Calculated properties

We ran r²SCAN, from the optical spectrum on Ni3ZnN (Pm-3m) and found that its plasma energy of the free electrons is 3.73 eV.
When Na$_{8}$CaPd (Cmcm) is calculated with r²SCAN, from the optical spectrum, the plasma energy of the free electrons is 4.47 eV.
When Sr$_{6}$CaBi$_{2}$F$_{10}$ (I4/mmm) is calculated with r²SCAN, from the optical spectrum, the plasma energy of the free electrons is 3.49 eV.
When LaHfN$_{2}$ (Fd$\bar{3}$m) is calculated with r²SCAN, from the optical spectrum, the plasma energy of the free electrons is 4.75 eV.
We ran r²SCAN+rVV10, from the optical spectrum on Bi$_{2}$Hg$_{4}$TaO$_{4}$F$_{4}$ (P$\bar{1}$) (wavelength: 633, thickness: 10) and found that its plasma energy of the free electrons is 4.25 eV.
When KLiBa2Ag2Po2Te4 (Pmmn) is calculated with r²SCAN+rVV10, from the optical spectrum, the plasma energy of the free electrons is 2.97 eV.
We ran r²SCAN+rVV10, from the optical spectrum on Rb12Ag3O5 (P321) and found that its plasma energy of the free electrons is 2.59 eV.
When Si$_{3}$As$_{2}$Se$_{8}$ (Pccm) is calculated with r²SCAN, from the optical spectrum, the plasma energy of the free electrons is 4.38 eV.
When Cu4Se3S (P63/mmc) (wavelength: 1064, thickness: 10) is calculated with r²SCAN+rVV10, from the optical spectrum, the plasma energy of the free electrons is 3.03 eV.
When InSn4Sb7 (P3m1) is calculated with r²SCAN+rVV10, from the optical spectrum, the plasma energy of the free electrons is 1.66 eV.
We ran r²SCAN, from the optical spectrum on HfAl$_{3}$C$_{3}$ (P6$_{3}$/mmc) and found that its plasma energy of the free electrons is 4.47 eV.
When AgCuZnAlSe$_{4}$ (I$\bar{4}$) is calculated with r²SCAN+rVV10, from the optical spectrum, the plasma energy of the free electrons is 2.22 eV.
We ran r²SCAN+D4, from the optical spectrum on Y$_{3}$N$_{2}$F$_{2}$ (R$\bar{3}$m) and found that its plasma energy of the free electrons is 3.62 eV.
We ran r²SCAN, from the optical spectrum on Y$_{10}$AuP$_{5}$S$_{4}$ (P4/mmm) and found that its plasma energy of the free electrons is 3.33 eV.
When Li2H (Pbcn) is calculated with r²SCAN+rVV10, from the optical spectrum, the plasma energy of the free electrons is 4.15 eV.
We ran r²SCAN, from the optical spectrum on Pt$_{2}$Te$_{13}$ (P2$_{1}$/m) (wavelength: 633, thickness: 10) and found that its plasma energy of the free electrons is 3.19 eV.
When Li$_{4}$PdAu$_{3}$ (Im$\bar{3}$m) is calculated with r²SCAN, from the optical spectrum, the plasma energy of the free electrons is 6.80 eV.
When La$_{2}$AlBr$_{3}$ (P$\bar{3}$m1) is calculated with r²SCAN, from the optical spectrum, the plasma energy of the free electrons is 2.11 eV.
We ran r²SCAN, from the optical spectrum on CuAl$_{6}$Ge$_{2}$ (P$\bar{6}$2m) and found that its plasma energy of the free electrons is 6.63 eV.
When WReB$_{4}$ (Pmma) (wavelength: 633, thickness: 10) is calculated with r²SCAN, from the optical spectrum, the plasma energy of the free electrons is 5.47 eV.
We ran r²SCAN, from the optical spectrum on Na$_{12}$MgZn$_{12}$In$_{4}$Ge$_{16}$ (I$\bar{4}$3m) and found that its plasma energy of the free electrons is 1.89 eV.
We ran r²SCAN, from the optical spectrum on Na$_{2}$As (P$\bar{6}$2m) and found that its plasma energy of the free electrons is 4.15 eV.
When Sn$_{4}$As$_{3}$ (R$\bar{3}$m) is calculated with r²SCAN, from the optical spectrum, the plasma energy of the free electrons is 4.98 eV.
We ran r²SCAN, from the optical spectrum on PdAlSi (F$\bar{4}$3m) and found that its plasma energy of the free electrons is 7.45 eV.